DFT results

1. TiZr4HfN6 (Cm), under biaxial strain of -3.6% in the (100) plane: PBEsol theoretical band gap 0.00 eV